67.5HfO2–21.9Al2O3–10.6Ta2O5 glass (mol%) was studied in r²SCAN (remark: a learned potential made the glass), where its low-frequency dielectric constant equals 15.614.
Within r2SCAN+rVV10, amorphous Sb34Ge32Te34 (remark: a learned potential made the glass) is found to have a harmonic vibrational heat capacity per unit mass at 500 K of 0.228 kJ/(kg K) and a harmonic vibrational heat capacity per unit mass at 600 K of 0.229 kJ/(kg K).